With r²SCAN+D3(BJ), we obtain for C2F6Hg2O6S2 (P-1, #2) (at p = 1.5 GPa) (remark: doubtful) a m_e* of 6.07 m_e.